r²SCAN ΔSCF on r²SCAN+rVV10 geometries run on silanol-terminated SiO2 (α-cristobalite, (101) face) with 4.9 single ≡Si–OH sites per nm², O atom (in C4H12NO3Si; bonded to H and O; accepting 2 H bonds from O, donating an H bond to O) of the adsorbed product of the step O-SiMe2(NMe2)* + O3 → O-SiMe2(NMeCH2-OOOH)* (earlier: SiMe2(NMe2)2 binds at O-H and loses NMe2 as HNMe2), adsorbate coverage of 0.61 per nm² (remark: its lab check passed, but had no case like this; the product may have lower forms; less sure, as electrons probably drifted into a level that the hole pulls down) finished: O 1s core-level binding energy (CLBE, from the surface's pre-adsorption vacuum level, aligned to one measured peak) = 539.63 eV, XPS chemical shift of O 1s from the substrate component = 1.66 eV, final-state (screening) contribution to the O 1s binding energy shift from the substrate line = -0.31 eV